Simulation summary

P-421c Pd4Se(001) on Pm-3m LaAlO3(110), fit 3 by r2SCAN+rVV10 (remark: this method failed a lab check: work of separation) -> ideal work of separation (W$_{sep}$) 1.32 J m⁻²
tetragonal BaWO$_4$(001) on top of cubic InP(110), coincidence cell 2 by r2SCAN+rVV10 -> ideal work of separation (W$_{sep}$) 0.563 J m⁻², shortest nearest-neighbour distance across the interface 2.31 angstrom, dipole-induced potential shift at the interface -0.821 eV
Fm-3m Li2S(111) on P63/mmc MnTe(0001) by r2SCAN+rVV10 -> ideal work of separation (W$_{sep}$) 0.190 J m⁻², shortest nearest-neighbour distance across the interface 3.26 angstrom, dipole-induced potential shift at the interface -0.162 eV
NiAl(110) on HfO2(111) (baddeleyite structure) by r2SCAN+rVV10 (remark: this method failed a lab check: a work of adhesion's change between two substrates) -> separation work 1.15 J m⁻², work of adhesion (lesser of the work of separation and twice the metal surface energy) 1.15 J m⁻², Young contact angle θ$_Y$ 115 deg